Calculated properties

spinel zinc indate, +2.4% uniaxial strain along [001], other dimensions held / HSE06@PBE / calculated VBM–CBM gap: 2.49 eV
lead titanate (space group Pm-3m) / PBE / calculated VBM–CBM gap: 1.65 eV